At the DFT (LDA) level, Al3PAs2 in Pmm2 shows a hole eff. mass (directional harmonic avg.) of 0.397 m0.